{"formula": "MoNbTa₄", "sg": "Amm2", "xc": "PBEsol+DMFT", "largest lasting moment of a d shell in the paramagnet [μB]": 0.143, "largest instantaneous moment of a d shell [μB]": 1.728, "mass enhancement of the quasiparticles": 1.042}
{"formula": "BaMg₃O₆Sr₂", "sg": "C2", "xc": "rigid-ion Morse (force field)", "volume [Å³/atom]": 16.2}
{"formula": "HfCoGa2", "sg": "Cmcm", "case": "+1% biaxial strain in the (100) plane", "xc": "vdW-DF", "calculated band gap [eV]": 0.00}
{"formula": "Mg₃Se₂Te₂Zn", "sg": "R3m", "xc": "DFT (PBEsol)", "elastic Debye temperature [K]": 219.0}
{"formula": "GeNi₆Sc₄Si", "sg": "P-3m1", "case": "-1.6% uniaxial strain along [11-20]", "xc": "r2SCAN meta-GGA", "lattice constant a [Å]": 4.976, "lattice constant c [Å]": 7.775, "density [g/cm³]": 6.365, "mean distance to the nearest neighbour [Å]": 2.527, "shortest distance from Ge to its first shell of neighbours [Å]": 2.455, "longest distance from Ge to its first shell of neighbours [Å]": 2.464}
{"formula": "Hf5In2N3", "sg": "R-3m", "xc": "r2SCAN meta-GGA", "volume [Å³/atom]": 15.6}
{"formula": "Ti4PtGa", "sg": "I422", "xc": "MS-B86bl", "density of states within about 0.2 eV of the Fermi level [states/eV per atom]": 1.289}
{"formula": "N₂RbV", "sg": "Fd-3m", "xc": "DFT (PBEsol)", "Poisson's ratio (Hill average)": 0.350, "longitudinal speed of sound in a polycrystal [km/s]": 6.406, "transverse speed of sound in a polycrystal [km/s]": 3.080, "elastic Debye temperature [K]": 397.6}
{"formula": "CIn₅N₄", "sg": "I4/m", "case": "+1.5% biaxial strain in the (110) plane", "xc": "GFN1-xTB (tight binding)", "energy relative to the unstrained cell [meV/atom]": 4.917, "mean in-plane stress, positive in tension [GPa]": 3.486}
{"formula": "Cl₃FeRb", "sg": "Pm-3m", "case": "-0.75% uniaxial strain along [001]", "xc": "PBEsol+DMFT", "calculated band gap [eV]": 3.82}
{"formula": "AgInSn", "sg": "C2/m", "xc": "DFT (PBEsol)", "calculated band gap [eV]": 0.00}
{"formula": "Al₄As₄GaN", "sg": "Imm2", "xc": "GFN1-xTB (tight binding)", "volume [Å³/atom]": 19.7}